Computed values

According to PBEsol on r2SCAN geometries, W migration by the interstitial mechanism in NbN (P-6m2) (remark: not checked against measurements; a lower path may be missing) has a diffusion barrier along [001] of 2.20 eV, a barrier to long-range 3D migration of 2.73 eV and a solution energy at the highest saddle point, relative to bulk W of 14.56 eV.
According to RPBE on r2SCAN geometries, W interstitial migration in Nb2N (P-31m, #162) (remark: not checked against measurements; a lower, disordered structure isn't counted; a lower path may be missing) has a migration barrier within the (001) plane of 1.13 eV, an upper bound on the barrier to 3D long-range migration, E_m of 1.28 eV and a solution energy at the highest saddle point, relative to bulk W of 8.56 eV.
At the RPBE level, diffusion of the Si self-interstitial along the metastable form of the coincidence interface of Si-terminated NiSi2(111) with N-terminated TiN(111) (periodic interface cell with 7:12 surface cells, 10.9° between the lattices, TiN strain -2.8% × -2.8%) (remark: the same calculation in r2SCAN missed its lab check; an idealized interface; a path might leave an antisite behind; the clean interface may be only metastable) shows a diffusion barrier along [-101] of 1.28 eV and a diffusion barrier along [1-21] of 1.28 eV.
At the HSE06 hybrid DFT level, Pt interstitial migration in zinc blende SiGe (an ordered alloy, path: the lowest for long-range travel, charge 0) (remark: not checked against measurements) shows a migration barrier of 0.55 eV, a ΔV_m (> 0 if the migration barrier rises under compression) of -4.0 Å3, a minimum ∂E_m/∂ε_biax over orientations, (001) plane, tensile strain positive of 25 meV/%, a biaxial strain sensitivity of the activation energy for migration, (001) plane, tension positive, signed maximum over orientations of 33 meV/%, a minimum strain derivative of the migration barrier over orientations, uniaxial stress along [110] (tensile strain positive) of -13 meV/% and a highest change in migration barrier per unit tensile strain over all orientations, uniaxial stress along [110] of 45 meV/%.
At the RPBE level, a single Si atom adsorbed on the (11-20) surface (Nb/Si termination) of C40-structured NbSi2 (non-reconstructed surface, lowest-γ termination) (remark: the same calculation in r2SCAN missed its lab check on pure metals' adatoms; this ideal face wouldn't be stable in equilibrium) shows a diffusion barrier E_m along [001] of 1.32 eV and an E_m⊥, migration barrier perpendicular to the [001] direction of 1.21 eV.
At the RPBE level, an Ir vacancy in the (100) surface of fcc Ir (ideal truncation of the bulk crystal) (remark: the same calculation in r2SCAN missed its lab check on pure metals' adatoms) shows a migration barrier of 1.47 eV and an activation energy of diffusion, formation plus migration of 2.06 eV.
According to RPBE, a single Al vacancy at the mixed Al/Ni-terminated NiAl(110) surface (CsCl type) (ideal truncation of the bulk crystal) (remark: the same calculation in r2SCAN missed its lab check on pure metals' adatoms) has a diffusion barrier E_m along [001] of 1.07 eV, a diffusion activation energy Q = E_f + E_m along [001], stoichiometric crystal at 300 °C of 2.42 eV, an E_m⊥, migration barrier perpendicular to the [001] direction of 1.67 eV and an E_a of diffusion ⊥ [001], formation energy included, stoichiometric crystal at 300 °C of 3.02 eV.
According to DFT (PBEsol), Mg migration by the interstitial mechanism in 3C-SiC (F-43m) (path: the lowest for long-range travel, charge +2) (remark: not checked against measurements) has a migration barrier of 2.44 eV, a ΔV_m (> 0 if the migration barrier rises under compression) of 1.5 Å3, a dE_m/dε for in-plane biaxial strain, (001) plane (ε > 0 in tension) of -27 meV/%, a minimum strain derivative of the migration barrier over orientations, uniaxial stress along [110] (tensile strain positive) of -75 meV/% and a highest change in migration barrier per unit tensile strain over all orientations, uniaxial stress along [110] of 46 meV/%.
At the DFT (PBEsol) level, diffusion of the Si vacancy along the (101) twin boundary in C54 TiSi2 (a, b, c in order of increasing length) (remark: not checked against measurements) shows a diffusion barrier along [010] of 1.55 eV, a diffusion barrier along [-101] of 0.80 eV, a lowest activation energy for migration along the boundary minus that in the bulk of 0.32 eV and a migration barrier in the easiest direction minus the bulk's, plus the segregation energy of -1.08 eV.
At the r2SCAN meta-GGA level, the Li adatom on the mixed Al–Li termination of L1_2-type Al3Li(111) (lowest-energy displacement pattern found for the top atoms in the termination's own unit cell) (remark: this method missed its lab check on pure metals' adatoms; this form of the face wouldn't be stable in equilibrium) shows a diffusion barrier E_m along [10-1] of 0.30 eV and an E_m⊥, migration barrier perpendicular to the [10-1] direction of 0.30 eV.
According to DFT (PBEsol), C-vacancy-assisted migration of C-site Si in cubic diamond (C) (path: the lowest for long-range travel, charge -2) has a migration barrier of 7.43 eV.
At the RPBE level, the Si adatom on Ru/Si-terminated Pnma Ru2Si(100) (non-reconstructed surface, lowest-γ termination) (remark: the same calculation in r2SCAN missed its lab check on pure metals' adatoms; this ideal face wouldn't be stable in equilibrium) shows a diffusion barrier E_m along [010] of 1.21 eV and an E_m⊥, migration barrier perpendicular to the [010] direction of 1.39 eV.
At the r2SCAN meta-GGA level, Si interstitial migration in TiB2 (P6/mmm, #191) (remark: not checked against measurements) shows a migration barrier within the (001) plane of 3.18 eV, an upper bound on the barrier to 3D long-range migration, E_m of 3.47 eV, a relative energy of the true interstitial configuration, referenced to the most stable configuration with the atom on a host site of 2.55 eV and a migration barrier for purely interstitial diffusion, without occupying a host lattice site of 0.63 eV.
According to RPBE, V_ScV_Al in AlSc (Pm-3m, #221) (remark: the same calculation in r2SCAN missed its lab check on diffusion in compounds) has a migration barrier of 1.09 eV, a Q (formation plus migration), stoichiometric crystal at 300 °C of 2.55 eV and an activation energy for migration, measured from the lowest-lying metastable configuration on the path of 0.81 eV.
At the DFT (PBEsol) level, Ni interstitial migration in CuAu-I ordered GaInAs2 (an ordered alloy, path: the lowest for long-range travel, charge 0) (remark: not checked against measurements) shows a migration barrier of 0.44 eV.
At the DFT (PBEsol) level, F interstitial migration in body-centered cubic W (path: the lowest for long-range travel) shows a migration barrier of 0.36 eV.
At the PBEsol on r2SCAN geometries level, vacancy-mediated Cr diffusion in Al2Cu (I4/mcm, #140) (replacing aluminum, with an aluminum-site vacancy as its partner) (remark: not checked against measurements; an upper bound; activation energies built on it missed their lab check) shows a migration barrier within the (110) plane of 0.98 eV, an upper bound on the barrier to 3D long-range migration, E_m of 1.75 eV and an energy of the highest solute–vacancy exchange transition state above the lowest-energy solute–vacancy pair of 0.93 eV.
According to RPBE on r2SCAN geometries, W interstitial migration in AlTi2N (P63/mmc, #194) (remark: not checked against measurements; a lower, disordered structure isn't counted) has a migration barrier within the (001) plane of 0.37 eV, an upper bound on the barrier to 3D long-range migration, E_m of 8.02 eV and a solution energy at the highest saddle point, relative to bulk W of 4.04 eV.
According to RPBE on r2SCAN geometries, Sn interstitial migration in Ta2N (P-31m, #162) (remark: not checked against measurements) has a migration barrier within the (001) plane of 1.38 eV, a barrier to long-range 3D migration of 2.61 eV and a solution energy at the highest saddle point, relative to bulk Sn of 10.28 eV.
At the DFT (PBEsol) level, Cu-vacancy-assisted migration of Cu-site Zn in fcc Cu (path: the lowest for long-range travel) shows a migration barrier of 0.82 eV.
At the r2SCAN meta-GGA level, Al vacancy in Al3Sc (Pm-3m) (remark: this method missed its lab check on diffusion in compounds) shows a migration barrier of 1.05 eV and a Q (formation plus migration), stoichiometric crystal at 300 °C of 2.32 eV.
At the DFT (PBEsol) level, migration of the aluminum self-interstitial along the Σ3 (112) symmetric grain boundary ([1-10] tilt axis) in CsCl-type RuAl (remark: not checked against measurements) shows a diffusion barrier along [1-10] of 0.43 eV and a diffusion barrier along [11-1] of 0.87 eV.
According to r2SCAN meta-GGA, an adsorbed Hf atom on the mixed Hf–Si termination of C49-type HfSi2(001) (ideal truncation of the bulk crystal) (remark: this method missed its lab check on pure metals' adatoms; its lowest form is Hf on Si's site plus Si adatom; a lower path may exist; uses lower magnetic states in which it wasn't relaxed; this ideal face wouldn't be stable in equilibrium) has a diffusion barrier E_m along [100] of 1.19 eV, a diffusion activation energy Q = E_f + E_m along [100], stoichiometric crystal at 300 °C of 3.44 eV, an E_TS − E(lowest metastable state) on the migration path along [100] of 0.95 eV, a TS energy along [100] relative to the unreconstructed defect of 1.10 eV, an E_m⊥, migration barrier perpendicular to the [100] direction of 3.31 eV and an E_a of diffusion ⊥ [100], formation energy included, stoichiometric crystal at 300 °C of 5.56 eV.
At the r2SCAN meta-GGA level, Ag interstitial migration in TaSi2 (P6222, #180) (remark: not checked against measurements) shows a barrier to long-range 3D migration of 0.83 eV and a solution energy at the highest saddle point, relative to bulk Ag of 6.47 eV.
At the r2SCAN meta-GGA level, a vacancy on the Pd sublattice (V_Pd) in Al3Pd2 (P-3m1, #164) (remark: this method missed its lab check on diffusion in compounds) shows a migration barrier in the basal plane of 2.11 eV and a Q⊥c (formation plus migration), stoichiometric crystal at 300 °C of 3.18 eV.
According to r2SCAN meta-GGA, Cu interstitial migration in alpha-Al2O3 (R-3c, #167) (path: the lowest for long-range travel within one plane, charge +1) (remark: not checked against measurements) has a migration barrier of 1.87 eV, a ΔV_m (> 0 if the migration barrier rises under compression) of 4.1 Å3, a dE_m/dε for in-plane biaxial strain, (001) plane (ε > 0 in tension) of -113 meV/%, a minimum strain derivative of the migration barrier over orientations, uniaxial stress along [100] (tensile strain positive) of -79 meV/% and a highest change in migration barrier per unit tensile strain over all orientations, uniaxial stress along [100] of 12 meV/%.
At the r2SCAN meta-GGA level, Zr_Al–V_Al defect complex in Al3Zr4 (P6/mmm, #191) (remark: this method missed its lab check on diffusion in compounds; a lower path may exist; uses lower magnetic states in which it wasn't relaxed) shows a migration energy E_m (∥ c) of 5.99 eV and a c-axis diffusion activation energy Q, E_f + E_m, stoichiometric composition at 300 °C of 8.76 eV.
According to r2SCAN meta-GGA, Hf-Si divacancy in Hf2Si (I4/mcm) (remark: this method missed its lab check on diffusion in compounds; a lower path may exist) has a migration barrier in the basal plane of 1.72 eV and a Q⊥c (formation plus migration), stoichiometric crystal at 300 °C of 7.90 eV.
According to DFT (PBEsol), diffusion of the interstitial H along the Σ13 (510)[001] symmetric tilt grain boundary in diamond-cubic Si (charge state 0) (remark: not checked against measurements) has a diffusion barrier along [001] of 0.54 eV, a diffusion barrier along [1-50] of 0.38 eV, a lowest activation energy for migration along the boundary minus that in the bulk of 0.15 eV and a migration barrier in the easiest direction minus the bulk's, plus the segregation energy of -0.40 eV.
At the RPBE level, the Mo adatom on Al8Mo3(001) (C2/m, Al termination) (ideally truncated crystal, lowest-energy surface termination, cell angle beta of 101 degrees) (remark: the same calculation in r2SCAN missed its lab check on pure metals' adatoms; a lower path may exist; uses lower magnetic states in which it wasn't relaxed) shows an E_m⊥, migration barrier perpendicular to the [0-10] direction of 2.00 eV and an E_a of diffusion ⊥ [0-10], formation energy included, stoichiometric crystal at 300 °C of 2.64 eV.
According to RPBE+D4, diffusion of the Co self-interstitial along the coincidence interface of Si-terminated CoSi2(111) with two sheets of graphene (matched at 3:7 surface cells, rotated by 10.9°, graphene strained by 0.1% and 0.1%) (remark: the same calculation in r2SCAN missed its lab check; an idealized interface; not relaxed in its magnetic state; a lower path may exist) has a diffusion barrier along [-101] of 2.07 eV and a diffusion barrier along [1-21] of 2.07 eV.
According to RPBE, a surface Zr vacancy on Si/Zr-terminated ZrSi(001) (CrB structure) (ideal truncation of the bulk crystal) (remark: the same calculation in r2SCAN missed its lab check on pure metals' adatoms; uses lower magnetic states in which it wasn't relaxed; this ideal face wouldn't be stable in equilibrium) has a diffusion barrier E_m along [100] of 2.21 eV and a diffusion activation energy Q = E_f + E_m along [100], stoichiometric crystal at 300 °C of 2.77 eV.